DFT results

MnCrSi<sub>2</sub> [P2<sub>1</sub>] by r²SCAN+DMFT at 600 K with a fixed double counting, paramagnetic, with an assumed rate for phonons => DMFT resistivity at 600 K 124 micro-ohm cm
LaAuO3 [Pbcm] by Boltzmann equation in the hybrid HSE06 => ratio of coherences' conductivity κ<sub>C</sub> to total lattice thermal conductivity at 300 K (Boltzmann equation, HSE06) 3.59 %, ratio of largest to smallest principal lattice thermal conductivity at 300 K from the phonon Boltzmann equation at the HSE06 level 1.87, lattice contribution to the thermal conductivity at 300 K, minimized over direction (Boltzmann equation, HSE06 hybrid functional) 5.49 W/(m·K), mode-averaged relative phonon linewidth ⟨Γ/ω⟩ (HSE06 + BTE, 300 K) 2.00 %, average lattice thermal conductivity at 300 K (HSE06) 7.19 W/(m·K)